Crystal & Symmetry & System & Functional & Result \\
\hline
MgBe3O4(0 1 0) surface & Cm & 7.1 Å thick film & MACE-MPA-0 (machine-learned potential) & surface energy γ 0.90 J m-2 \\
Ga3As2PO12 & C2 & - & GGA-PBEsol & arithmetic mean of the Voigt and Reuss shear moduli 22.56 GPa; VRH-averaged elastic modulus E 55.80 GPa; highest phonon frequency at q = 0 for the cell used in the calculation 1118 cm-1; E_mix (ref. GaPO4 and GaAsO4, both P3121) 1.039 meV atom⁻¹; VRH Poisson's ratio 0.237; longitudinal wave velocity of the polycrystalline aggregate 4.063 km s⁻¹ \\